Simulation summary

InGaSe<sub>2</sub>, two-dimensional crystal; DFT (PBEsol) (remark: doubtful); valence band maximum below the vacuum level 6.07 eV
Sn2SeS3, sheet; revPBE; valence band maximum below the vacuum level 6.45 eV